Simulation summary

According to r²SCAN, rhombohedral TmEr₃Li₄S₈ in R-3m has a me* (DOS) of 1.0 m_e, an effective density of states for electrons at T = 300 K of 2.7e+19 per cm³, a splitting between the lowest and second-lowest conduction bands of 0.01 eV, an effective mass (holes) of 0.95 m_e, a hole density-of-states effective mass of 2.8 m_e and a valence-band effective DOS at 300 K of 1.2e+20 per cm³. According to r²SCAN, hexagonal CuBaP in P-6m2 has a me* (DOS) of 6.6 m_e, an effective density of states for electrons at T = 300 K of 4.3e+20 per cm³, a splitting between the lowest and second-lowest conduction bands of 1.63 eV, an effective mass (holes) of 0.30 m_e, a hole density-of-states effective mass of 0.59 m_e and a valence-band effective DOS at 300 K of 1.1e+19 per cm³. At the r2SCAN+rVV10 level, monoclinic Pu₂PaRb₂S₆ in C2/m shows a me* (DOS) of 12 m_e, an effective density of states for electrons at T = 300 K of 9.9e+20 per cm³, an E(next same-spin CB) − E(lowest CB) of 0.00 eV, an effective mass (holes) of 26 m_e, a hole density-of-states effective mass of 11 m_e and a valence-band effective DOS at 300 K of 9.5e+20 per cm³. At the r2SCAN+rVV10 level, monoclinic Al₂SrBa₂As₄ in C2/m shows a me* (DOS) of 0.46 m_e, an effective density of states for electrons at T = 300 K of 7.9e+18 per cm³, a splitting between the lowest and second-lowest conduction bands of 0.92 eV, an effective mass (holes) of 0.63 m_e, a hole density-of-states effective mass of 1.1 m_e and a valence-band effective DOS at 300 K of 2.9e+19 per cm³. According to r²SCAN, Sr2(AsO4)Br in Pbcm has a me* (DOS) of 0.42 m_e, an effective density of states for electrons at T = 300 K of 6.8e+18 per cm³, a splitting between the lowest and second-lowest conduction bands of 1.15 eV, an effective mass (holes) of 1.9 m_e, a hole density-of-states effective mass of 7.2 m_e and a valence-band effective DOS at 300 K of 4.8e+20 per cm³. At the r2SCAN+rVV10 level, triclinic C₁₀H₄N₂S₆ in P-1 shows a me* (DOS) of 11 m_e, an effective density of states for electrons at T = 300 K of 8.8e+20 per cm³, a splitting between the lowest and second-lowest conduction bands of 0.17 eV, an effective mass (holes) of 3.5 m_e, a hole density-of-states effective mass of 4.2 m_e and a valence-band effective DOS at 300 K of 2.2e+20 per cm³. At the r2SCAN+rVV10 level, Bi4SnSe7 in P-3m1 shows a me* (DOS) of 0.24 m_e, an effective density of states for electrons at T = 300 K of 2.9e+18 per cm³, a splitting between the lowest and second-lowest conduction bands of 0.09 eV, an effective mass (holes) of 0.71 m_e, a hole density-of-states effective mass of 0.64 m_e and a valence-band effective DOS at 300 K of 1.3e+19 per cm³. At the r²SCAN level, AgPuO(PO4) in C2/c shows a me* (DOS) of 10 m_e, an effective density of states for electrons at T = 300 K of 8.1e+20 per cm³, an E(next same-spin CB) − E(lowest CB) of 0.20 eV, an energy separation to the opposite-spin conduction band minimum of 1.30 eV, an effective mass (holes) of 5.5 m_e and a hole density-of-states effective mass of 9.8 m_e. At the r2SCAN+rVV10 level, triclinic C₁₈H₂₄CuN₂O₁₆S₂ in P-1 shows a me* (DOS) of 6.8 m_e, an effective density of states for electrons at T = 300 K of 4.5e+20 per cm³, an E(next same-spin CB) − E(lowest CB) of 0.64 eV, an energy separation to the opposite-spin conduction band minimum of 0.64 eV, an effective mass (holes) of 29 m_e and a hole density-of-states effective mass of 6.1 m_e. At the r2SCAN+U level, tetragonal V₄Cs₂O₉ in I-42d shows a me* (DOS) of 15 m_e, an effective density of states for electrons at T = 300 K of 1.5e+21 per cm³, an E(next same-spin CB) − E(lowest CB) of 0.00 eV, an effective mass (holes) of 19 m_e, a hole density-of-states effective mass of 16 m_e and a valence-band effective DOS at 300 K of 1.7e+21 per cm³. According to r2SCAN+rVV10, NaCeP2Se6 in P21/c has a me* (DOS) of 19 m_e, an effective density of states for electrons at T = 300 K of 2e+21 per cm³, an E(next same-spin CB) − E(lowest CB) of 0.00 eV, an energy separation to the opposite-spin conduction band minimum of 0.58 eV, a hole density-of-states effective mass of 20 m_e and a valence-band effective DOS at 300 K of 2.3e+21 per cm³. According to r²SCAN, monoclinic U₂Cs₂O₇ in C2/m has a me* (DOS) of 6.1 m_e, an effective density of states for electrons at T = 300 K of 3.8e+20 per cm³, a splitting between the lowest and second-lowest conduction bands of 0.01 eV, an effective mass (holes) of 3.7 m_e, a hole density-of-states effective mass of 3.7 m_e and a valence-band effective DOS at 300 K of 1.8e+20 per cm³.